Simulation summary

Compound & Symmetry & Case & Functional & Remark & Result \\
\hline
amorphous indium zinc oxide with an atomic In:Zn ratio of 1:2 & - & In atom (with a share of the trapped electrons; neighbours O at 2.08, 2.08, 2.32 and 2.36 Å; nearest metal In at 2.91 Å; 3.43 Å from the defect) at interstitial H (charge -1; as a hydroxyl; nearest metals Zn at 2.5 Å, Zn at 2.6 Å, Zn at 2.7 Å, Zn at 2.8 Å and Zn at 2.9 Å) & HSE06 ΔSCF on r2SCAN geometries & not checked against measurements; a learned potential made the glass; it may ionize in a larger cell; metals trap two of the electrons, and in HSE06 such forms are almost never as stable as charge +1; includes a lasting rearrangement of the glass; without the cell's charged background, about 0.2 eV higher per unit of positive charge & core-level In 3d binding-energy shift (relative to its element's mean in the defect-free film) -0.50 eV \\
TiN & Fm$\bar{3}$m, No. 225 & Mo randomly substituted for Ti, 2.9 per 100 lattice sites, or 6% of the Ti sites & PBEsol & - & typical distance from Mo to the nearest Mo 4.55 Å; typical distance from Mo to the nearest Ti 2.89 Å; typical distance from Mo to the nearest N 2.14 Å; typical distance from Ti to the nearest Ti 2.95 Å; typical distance from Ti to the nearest N 2.09 Å; typical distance from N to the nearest N 2.94 Å \\
GaAs & - & As-on-Ga antisite next to a vacant Ga site, net spin 2 μB at charge +1 and 1 μB at charge 0 & HSE06 & the same atoms are lower as another defect; the spin is unsure & transition level above valence band (+1/0) 0.11 eV; transition level below conduction band (+1/0) 1.24 eV \\
cubic Y2O3 & Ia-3 & Ca on Y's site next to Zr on Y's site, in its lowest form at each charge & HSE06 & the supercell may bias an open shell's anisotropy; not checked against measurements & slope of the formation energy with tensile biaxial strain in the (001) plane (charge +1, Fermi level at the valence band top, minimum over orientations) 22 meV/%; slope of the formation energy with tensile biaxial strain in the (001) plane (charge +1, Fermi level at the valence band top, maximum over orientations) 48 meV/%; slope of the formation energy with tensile strain under uniaxial stress along [110] (charge +1, Fermi level at the valence band top, minimum over orientations) -4 meV/%; slope of the formation energy with tensile strain under uniaxial stress along [110] (charge +1, Fermi level at the valence band top, maximum over orientations) 42 meV/% \\
a-InGaZnO (In:Ga:Zn = 5:1:3) & - & In atom (bonded to 5 O at 2.04 to 2.36 Å), defect-free, quenched sample 6 & r2SCAN with semicore states & such values missed their lab check, which had only other elements; a learned potential made the glass & quadrupole coupling C_Q of ¹¹⁵In -190 MHz \\
clean GaN(10$\bar{1}$0) surface & - & ordered monolayer of the carboxylic acid C19H38O2 (R-COOH → RCOO* + H*, R = octadecyl, H* on a surface anion), 3.04 molecules per nm², 1 per cell & r2SCAN+rVV10 on rev-vdW-DF2 geometries & not checked against measurements & reaction energy per molecule (from the uncoated surface and the gas, negative if favourable) -5.08 eV \\
ferroelectric orthorhombic HfO$_{2}$ & - & Ti replacing Hf next to H at an interstitial site, in its lowest form at each charge & r²SCAN & not checked against measurements & transition level above valence band (+1/0) 2.96 eV; pressure coefficient of the transition level's height above the valence band (+1/0) 17 meV/GPa; pressure coefficient of the transition level's depth below the conduction band (+1/0) -6 meV/GPa \\
rutile SnO$_{2}$ & - & Cu replacing Sn, net spin 4 μB at charge +1 and 3 μB at charge 0, in a metastable form at charge 0 & HSE06 & the spin is unsure; from an extrapolated curve; such values missed their lab check & relaxation energy (charge +1, from the geometry of charge 0) 0.95 eV; Huang Rhys factor (charge +1, from the geometry of charge 0) 30 \\
W(110) clean surface & - & reaction WCl5 → WCl4* + Cl* (dissociative adsorption), 1.13 nm² cell & r2SCAN+rVV10 & not checked against measurements & adsorption energy before reaction (negative if bound) -6.13 eV; reaction energy (from the separated reactants to the product) -6.45 eV; reaction energy (from the separated reactants to the product, at the best site found) -7.04 eV \\
amorphous indium gallium oxide with an atomic In:Ga ratio of 1:2 & - & Ga atom (bonded to 6 O; to 5 O without the defect; 3.86 Å from the defect) at an O vacancy holding one H (charge -1; as H on metal; the missing O was bonded to 1 In and 3 Ga; nearest metals Ga at 1.7 Å, Ga at 1.9 Å, Ga at 2.2 Å, In at 2.5 Å and Ga at 3.4 Å) & LAK on r2SCAN geometries & such values missed their lab check; a learned potential made the glass; it may ionize in a larger cell; metals trap two of the electrons, and in HSE06 such forms are almost never as stable as charge +1 & quadrupole coupling C_Q of ⁷¹Ga 14.2 MHz \\
aqueous Si(OH)$_{3}$-GeH$_{3}$ + NH$_{2}$O⁻ reaction (Si–Ge cleavage, SiGe cluster model) & - & 3 further explicit waters, etchant at 1 mol/L, associative path & ωB97M-V/SMD//B3LYP-D4 & this method missed its lab check; the change with temperature is unreliable; ωB97M-V's barriers for Ge and SiGe are far above those from measured etch rates & Gibbs energy barrier at 80 °C (largest rise from the reactants or any minimum reached first) 42.7 kJ/mol; log10 of the Eyring rate per bond in s⁻¹ (80 °C, 1 mol/L of etchant) 6.5 \\
gas-phase reaction MoO$_{2}$Cl$_{2}$ + CH$_{3}$SH → MoO$_{2}$(CH$_{3}$S)Cl + HCl & - & - & transition-state theory with Eckart tunneling on CCSD(T)//ωB97X-D3(BJ) & the same calculation in ωB97M-V missed its lab check on rates; its basis overbinds saddles with such heavy atoms, so the barrier is probably too low & log10 of the rate constant in cm³ molecule⁻¹ s⁻¹ (100 °C, high-pressure limit) -22.3; log10 of the rate constant in cm³ molecule⁻¹ s⁻¹ (200 °C, high-pressure limit) -20.7; log10 of the rate constant in cm³ molecule⁻¹ s⁻¹ (300 °C, high-pressure limit) -19.6; log10 of the rate constant in cm³ molecule⁻¹ s⁻¹ (400 °C, high-pressure limit) -18.7 \\
4H-SiC & - & B replacing Si next to Mg replacing Si, 4H polytype, charge -2, spin 1/2, on the quasi-cubic site of Si and the quasi-cubic site of Si, about C1 symmetry, nucleus: C with 1 B at 1.78 Å and 3 Si at 1.88 to 1.90 Å, 2.63 Å from the atom with the most spin & r2SCAN on HSE06 geometries & in a test radical the isotropic part was over 25% off the all-electron value & isotropic ¹³C hyperfine coupling a 57.4 MHz; axial ¹³C hyperfine coupling b (A∥ = a + 2b) 8.59 MHz \\
exchange reaction Nb(CH$_{3}$)$_{2}$F$_{3}$(g) + Al(CH$_{3}$)$_{3}$(g) → Nb(CH$_{3}$)$_{3}$F$_{2}$(g) + Al(CH$_{3}$)$_{2}$F(g) & - & - & ωB97X-D3(BJ) & - & Nb-F distance (reacting bond in the first reactant) 1.88 Å; Nb-F Mayer bond order (reacting bond in the first reactant) 0.96; Hirshfeld charge on the Nb in the first reactant 0.98 e; Al-C distance (reacting bond in the second reactant) 1.96 Å; Al-C Mayer bond order (reacting bond in the second reactant) 1.05; Hirshfeld charge on the Al in the second reactant 0.59 e \\
Rh & Fm$\bar{3}$m, No. 225 & freestanding (111) thin film (t = 3.95 nm), 18 atomic layers, 300 K, current along [10-1] & r²SCAN & not checked against measurements; magnetic here, unlike the bulk, perhaps spuriously; functionals differ widely on its moments & ballistic conductance per width 93.2 G₀/nm; ballistic conductance per cross-sectional area 1.83 ×10¹⁵ S/m²; ratio to the bulk's ballistic conductance per area 0.790; ratio to the bulk's conductivity (at the same constant relaxation time) 0.665; share of the ballistic conductance in the majority spin channel 50 % \\
amorphous In-Zn oxide (In:Zn = 5:1) & - & Zn atom (bonded to 4 O at 1.89 to 2.07 Å), defect-free, quenched sample 4 & r2SCAN with semicore states & such values missed their lab check; a learned potential made the glass & quadrupole coupling C_Q of ⁶⁷Zn -24.2 MHz \\
gaseous IrCl & - & name: iridium monochloride & binary-encounter-Bethe (BEB) theory on G0W0 levels//ωB97X-D3(BJ) & not checked against measurements & total electron-impact ionization cross section at 70 eV 11.1 Å²; total electron-impact ionization cross section at 100 eV 10.6 Å²; total electron-impact ionization cross section at 200 eV 8.24 Å²; total electron-impact ionization cross section at 500 eV 4.80 Å²; total electron-impact ionization cross section at 1000 eV 2.90 Å² \\
RuAl & Pm$\bar{3}$m, No. 221 & K replacing Ru & r²SCAN & - & Bader charge of K 0.46 e; magnetic moment of K 0 μB; relaxation volume 14.9 Å³; shortest K-Al distance 2.82 Å; shortest K-Ru distance 2.97 Å \\
VN & P$\bar{6}$m2, No. 187 & solute Sn atoms, rich limits set by the pure elements or spontaneous vacancies, ignoring other compounds & RPBE on r2SCAN geometries & not checked against measurements & equilibrium activation energy of diffusion as an interstitial, from its most stable site (V-rich) 10.48 eV; equilibrium activation energy of diffusion as an interstitial, from its most stable site (N-rich) 12.42 eV \\
gas-phase protolysis Cu(dmap)2 + CH3CH(CH3)OH → Cu(CH3CH(CH3)O)(dmap) + Hdmap & - & Hdmap: 1-dimethylamino-2-propanol, dmap: 1-dimethylamino-2-propoxide & ωB97X-D3(BJ) & - & reaction entropy at 298 K and 1 bar 31.2 J/(mol K); zero-point contribution to the reaction enthalpy -1.8 kJ/mol \\
CH$_{3}$CH$_{2}$O* on p-cymene-precovered Ru(0001) (0.6 cymene/nm²) & - & 1.59 nm² cell, cymene: p-cymene & rev-vdW-DF2 & this method missed its lab check on clean surfaces & formation energy (against CH4(g), H2O(g) and H2(g)) 0.79 eV \\
substitutional Co on the Si sublattice at the (211) twin boundary in C11b WSi$_{2}$ & - & substituting on the most open Si site, one solute atom per 0.85 nm² & r²SCAN & not checked against measurements; may not be fully relaxed & segregation energy from a substitutional site in bulk WSi2 (negative if bound) -1.03 eV \\
Al-terminated NiAl(100) surface with one Al atom at 2.9 Å depth replaced by Ru & - & - & rev-vdW-DF2 & this method missed its lab check on pure metals; the clean slab may be magnetic & substitution energy (Ru taken from solid Ru, Al returned to solid Al) 1.38 eV \\
bare AlN(10-10) & - & C atom (in C6H16NSi; bonded to 3 H and C; C-C 1.54 Å; one of 3 alike) of reacted SiH3(NiPr2) (split into C6H16NSi (on Al and N) and H (on Al)), coverage 1.08 per nm² & r2SCAN+rVV10 & other products may be lower & shortest bond length C-H 1.09 Å; longest bond length C-H 1.11 Å; height above the adsorbate-free surface's top heavy atom 2.2 Å \\